We ran DFT (LDA) on Cu2HgGeS2Se2 (space group Fmm2) (remark: doubtful: the gap is so narrow that the bands may be crossed or inverted) and found that its theoretical minimum direct band gap is 0.054 eV.